{"compound": "underdense amorphous InGaZnO4 of density 5.24 g/cm³", "system": "O atom (bonded to 1 In, 1 Ga and 1 Zn; 3.53 Å from the defect) at an O vacancy (charge 0; the missing O was bonded to 1 In and 2 Zn; nearest metals In at 1.7 Å, Zn at 1.7 Å, Zn at 2.9 Å, Ga at 3.1 Å and Ga at 3.3 Å)", "method": "r2SCAN meta-GGA", "remark": "such values missed their lab check; a learned potential made the glass", "nuclear quadrupole coupling constant C_Q of ¹⁷O [MHz]": 5.45, "electric-field-gradient (EFG) asymmetry η": 0.56}
{"compound": "α-cristobalite SiO2(101) with 4.9 Si-H per nm²", "system": "recoil ejection of SiH from the surface, 1.63 nm² cell, 0 K, one simulation of a 23.13 eV kick along the outward normal to the whole SiH unit, which is anchored by 3 Si-O bonds and whose Si sits 1.35 Å below the top atom", "method": "r2SCAN molecular dynamics", "magnetisation integrated within the SiH group's atomic spheres at t = 4.42 fs [μ_B]": 0.00, "magnetisation integrated within the SiH group's atomic spheres at t = 9.01 fs [μ_B]": 0.00, "magnetisation integrated within the SiH group's atomic spheres at t = 14.61 fs [μ_B]": 0.27, "magnetisation integrated within the SiH group's atomic spheres at t = 21.82 fs [μ_B]": 0.16, "magnetisation integrated within the SiH group's atomic spheres at t = 30.76 fs [μ_B]": 0.00, "magnetisation integrated within the SiH group's atomic spheres at t = 42.21 fs [μ_B]": 0.00}
{"compound": "intermediate in the aqueous cleavage of the Si-H bond of Si(OSiH3)3-H (a cluster model of silicon's native oxide) by water (helped by ethylenediamine)", "system": "3 further explicit waters, etchant at 1 mol/L, associative path; at this point: adduct", "method": "B3LYP-D4/C-PCM", "r(Si–H_leaving) [Å]": 1.489}
{"compound": "cobalt aluminide", "space_group": "Pm-3m", "system": "(1 1 1) face, relaxed 1×1 slab with Al and Co terminations, thickness 16.3 Å, interlayer spacing at the cut 0.81 Å, outermost Al of the Al-terminated surface", "method": "r2SCAN meta-GGA", "remark": "r2SCAN probably overstates the clean faces' magnetism", "z − z_bulk (z along the outward surface normal) [Å]": 0.00, "in-plane displacement from the bulk position [Å]": 0.00, "QTAIM atomic charge [e]": 1.29, "closest Al-Co contact [Å]": 2.469, "site-resolved magnetic moment [μ_B]": 0.01}
{"compound": "organosilicate glass (SiCOH) with CH3/Si = 2/3 (Si27C18O45H54 model)", "system": "reaction Si-CH3 + H2S → Si-SH + CH4 of one molecule with one Si-CH3 bond, one bond chosen as representative, 1.84 Å long, coordination 3 O + 1 C at the attacked Si and 3 H + 1 Si at the leaving C, angles to the bond at that C 111°, 111°, 111°", "method": "PBE0-D3(BJ) on r2SCAN+rVV10 geometries", "remark": "barely checked against measurements; the glass is a bond-switching model; probably about 0.2 eV too low, to judge by coupled cluster on molecules", "E(TS) − E(free molecule) − E(empty glass) [eV]": 2.29, "ETS − E(lowest state of the molecule beside the bond) [eV]": 2.42}
{"compound": "OH⁻-induced Si–H bond rupture in SiH(SiH3)2-H (a molecular model of silicon) in aqueous media", "system": "1 M etchant, 4 more waters treated explicitly, associative channel", "method": "r2SCAN-D4/SMD//B3LYP-D4", "remark": "this method missed its lab check; in ωB97M-V/SMD it lies below a neighboring minimum, so is no barrier from that side", "ΔG‡ for H transfer via TS3 measured from the separated reactants at 25 °C [kJ mol⁻¹]": 42.7}
{"compound": "a-In–Ga–Zn–O with cation ratio In:Ga:Zn = 5:1:6", "system": "O atom (bonded to 1 In and 3 Zn at 1.99 to 2.14 Å), pristine structure from quench run 4", "method": "LAK on r2SCAN geometries", "remark": "such values missed their lab check; a learned potential made the glass", "nuclear quadrupole coupling constant C_Q of ¹⁷O [MHz]": 3.31}
{"compound": "bare Ru(0001)", "system": "surface Ru atom (bonded to 9 Ru, and to Cl and Ta of the adsorbate; 0.1 Å above the adsorbate-free surface's top heavy atom; one of 2 alike) beside intact adsorbed TaCl5, coverage 0.99 per nm²", "method": "r2SCAN ΔSCF on r2SCAN+rVV10 geometries", "remark": "its lab check passed, but had no case like this", "Ru 3d5/2 binding energy (referenced to the Fermi level, calibrated to one measured line) [eV]": 279.75, "EB(Ru 3d5/2) − EB(substrate Ru 3d5/2) [eV]": -0.24, "Ru 3d5/2 CLS in the initial-state approximation, relative to the substrate peak [eV]": -0.22, "Ru 3d5/2 final-state shift vs. the substrate line [eV]": -0.02}
{"compound": "one antimony atom replacing silicon 4.2 Å into CsCl-type RuSi from the (110) facet terminated by ruthenium and silicon", "method": "BEEF-vdW on rescaled rev-vdW-DF2 geometries", "remark": "the same calculation in rev-vdW-DF2 missed its lab check on pure metals", "substitution energy E_sub with SbH3 gas minus 3/2 H2 as the Sb reservoir and solid Si as the Si reservoir [eV]": 1.16}
{"compound": "gaseous RhH(OAc)2", "system": "name: bis(acetato)hydridorhodium", "method": "binary-encounter-Bethe (BEB) theory on Hartree-Fock orbitals with an ωB97M-V threshold", "remark": "not checked against measurements; Hartree-Fock's electronic state may differ from DFT's", "Maxwellian electron-impact ionization rate coefficient at Te = 2 eV [m³/s]": 2.1e-16, "Maxwellian electron-impact ionization rate coefficient at Te = 3 eV [m³/s]": 2e-15, "Maxwellian electron-impact ionization rate coefficient at Te = 5 eV [m³/s]": 1.6e-14, "Maxwellian electron-impact ionization rate coefficient at Te = 10 eV [m³/s]": 1e-13}
{"compound": "amorphous HfO2 with 6.7 OH/nm²", "system": "reaction O-H* + HfCp2Me2 → O-Hf(C5H5)2Me* + CH4 (HfCp2Me2 = bis(cyclopentadienyl)dimethylhafnium) at a full inhibitor layer of (dimethylamino)trimethylsilane (bound by SiMe3(NMe2) + H* → SiC3H9* + C2H7N; 2.5 per nm²), less one molecule per cell,, surface cell area 1.19 nm²", "method": "r2SCAN+rVV10", "remark": "one patch of a glass that a learned potential made", "Bader charge on the reacting O atom in the transition state [e]": -1.32, "Bader charge on the reacting H atom in the transition state [e]": 0.41, "Bader charge on the reacting Hf atom in the transition state [e]": 2.18, "Bader charge on the reacting C atom in the transition state [e]": -0.49}
{"compound": "Σ19 (331)[1-10] symmetric tilt grain boundary in rock-salt MgO", "method": "HSE06 hybrid DFT", "remark": "from thin grains and few k-points, so it can be tenths of an eV off", "calculated energy gap [eV]": 4.77, "highest occupied level relative to the bulk VBM [eV]": 0.01, "lowest unoccupied level relative to the bulk conduction band minimum [eV]": -1.77}
{"compound": "Y-doped wurtzite Al0.75Sc0.25N with Y on 8.33% of cation sites", "system": "(0001) monodomain film, in-plane biaxial strain -2%, a single quasi-random Al32Sc12Y4N48 configuration", "method": "DFT (PBEsol)", "remark": "not checked against measurements", "e33 [C/m²]": 1.96, "e31 [C/m²]": -0.79, "e15 [C/m²]": -0.46, "effective e31 of a clamped film [C/m²]": -1.84}
{"compound": "initially bare Si(100), with buckled dimers (p(2×2)), then modified (added F: 8.5 per nm²)", "system": "recoil ejection of SiF2 from the surface, kick along the outward normal to the group SiF2 as a whole, which has 2 Si-Si bonds to the surface and whose Si lies 1.49 Å below the highest atom, 1.18 nm² cell at 0 K", "method": "r2SCAN molecular dynamics", "remark": "this method missed its lab check on differences between elements' cohesive energies; may be off, as the trajectory didn't conserve energy well; the threshold for a recoil of one of its atoms alone could be quite different", "threshold recoil energy Eth [eV]": 4.99, "ratio of the recoil energy threshold to the removal energy with atoms held fixed": 1.45}
{"compound": "clean Mo(110)", "system": "reaction MoOF4 → MoOF3* + F* at a full inhibitor layer of acetylacetone (enol) (bound by Hacac → C5H7O2* + ½ H2; 3.3 per nm²), surface cell area 1.54 nm²", "method": "optB88-vdW//r2SCAN+rVV10", "remark": "not checked against measurements; other bonds change too; the top may be a constrained point on the way into the layer", "ETS − E(separated reactants) [eV]": 0.57}
{"compound": "all-amorphous HfO2-on-SiO2 stack", "system": "Si atom (bonded to 3 O at 1.58 to 1.62 Å and 1 F at 1.63 Å; bonded to the added F; 1.4 Å into the amorphous SiO2 from the interface) at an O vacancy with added F (charge +1; 0.1 Å into the amorphous HfO2 from the interface) in a stack", "method": "r2SCAN ΔSCF on HSE06 geometries", "remark": "atoms' shifts narrowly missed their lab check; one small model of the interface; the frozen core made Si's shifts 12% too large in test molecules", "Si 2p core-electron binding energy shift (ΔCEBE), zeroed at the interior average of the amorphous SiO2 film without the defect [eV]": 1.32}
{"compound": "gas-phase reaction Hf2F8 → 2 HfF4", "method": "CCSD(T)//PBE0-D3(BJ)", "remark": "not checked against measurements", "dissociation enthalpy ΔH_diss at 298 K [kJ mol⁻¹]": 105.6}
{"compound": "disilicon dinitride oxide", "space_group": "Cmc21", "system": "phosphorus atom occupying a silicon lattice site, charge -2, spin 1/2, about C1 symmetry, nucleus: P with 1 O at 1.63 Å and 1 N at 1.76 Å, part of the defect and with the most spin", "method": "PBEsol on HSE06 geometries", "remark": "this charge is never the stable one; the isotropic part lacks core polarization; in a test radical the isotropic part was over 25% off the all-electron value", "isotropic component of the phosphorus-31 hyperfine tensor [MHz]": 202, "³¹P anisotropic hyperfine coupling constant b (A∥ = a + 2b) [MHz]": 275}
{"compound": "AlN(10-10), with one OH on each top Al and one H on each top N, after adsorbing 6.5 HF per nm²", "system": "removal of one surface atom as AlF3(g), 0.93 nm² supercell", "method": "RPBE//r2SCAN+rVV10", "remark": "not checked against measurements; a rebuilt layer, which a real surface needn't reach; an upper bound; the starting surface has a lower form", "lowest removal energy found among the sites, with any ligands supplied by the surface [eV]": 2.38}
{"compound": "bromellite (beryllia)", "system": "antimony atom occupying a beryllium lattice site, defects of charge +1 at 1 × 10²⁰ cm⁻³, no scattering by free electrons or holes", "method": "HSE06 (partly with r2SCAN force constants) + T-matrix and Boltzmann transport", "remark": "the same calculation in r2SCAN missed its lab check on dopants that give free carriers; the defect's scattering is probably a little low", "mean phonon scattering rate at 3 THz due solely to defect-induced IFC changes [ns⁻¹]": 390, "mean phonon scattering rate at 4 THz due solely to defect-induced IFC changes [ns⁻¹]": 330, "mean phonon scattering rate at 6 THz due solely to defect-induced IFC changes [ns⁻¹]": 150, "mean phonon scattering rate at 8 THz due solely to defect-induced IFC changes [ns⁻¹]": 100, "mean phonon scattering rate at 12 THz due solely to defect-induced IFC changes [ns⁻¹]": 130, "mean phonon scattering rate at 16 THz due solely to defect-induced IFC changes [ns⁻¹]": 150}
{"compound": "the reaction RhH(CO)2* + H* → Rh(CO)2* + H2* on Al/Rh-terminated RhAl(110)", "method": "harmonic transition-state theory on optB88-vdW//rev-vdW-DF2", "remark": "the same calculation in rev-vdW-DF2 missed its lab check on barriers", "log10 of the forward rate constant in site⁻¹ s⁻¹ at 200 °C and unit coverages": -6.1, "log10 of the forward rate constant in site⁻¹ s⁻¹ at 300 °C and unit coverages": -2.4, "log10 of the forward rate constant in site⁻¹ s⁻¹ at 400 °C and unit coverages": 0.2, "300 °C reverse rate constant per site at unit coverages, log10(k/s⁻¹)": -1.5}
{"compound": "reaction TiCpCl3(g) + 3 AlH3(N(CH3)3)(g) → TiAl(s) + AlCp(g) + AlCl3(g) + 3 N(CH3)3(g) + 9/2 H2(g)", "method": "optB88-vdW//rev-vdW-DF2", "remark": "this method missed its lab check, putting depositions too far uphill", "reaction energy (electronic) [eV]": 2.25, "reaction free energy at 200 °C with each gas at 1 bar [eV]": -1.27, "reaction free energy at 300 °C with each gas at 1 bar [eV]": -1.94, "reaction free energy at 400 °C with each gas at 1 bar [eV]": -2.61}
{"compound": "gas-phase dissociation HfCl3(NEt2) → HfCl2(NEt2) + Cl", "method": "ωB97M-V//ωB97X-D3(BJ)", "remark": "not checked against measurements", "bond dissociation energy at 0 K [eV]": 5.35}
{"compound": "β-silicon nitride", "system": "niobium atom occupying a silicon lattice site, M_tot = 1 μ_B at q = -2, M_tot = 0 μ_B at q = -3", "method": "r2SCAN meta-GGA", "remark": "one charge is never the lowest (negative U); one charge would lose its carrier to a band; such energies were too low in their lab check", "vertical optical ionization energy, electron to the conduction band, initial charge state -3 [eV]": 1.78, "vertical emission energy for radiative hole capture at charge state -3 [eV]": 3.21}